Computed values

CH3OH* → CH3O* + H* on Mo(110) was studied in rev-vdW-DF2 (remark: this method missed its lab check), where its activation barrier from the adsorbed reactant equals 0.25 eV and its energy of the transition state relative to the gas-phase reactant equals -0.60 eV.